Simulation summary

[HSE06] beta-silicon carbide, point defect B_{Si}, charge state -1: diagonal element of the isotropic on-site force-constant matrix of B = 16.8 eV/Å²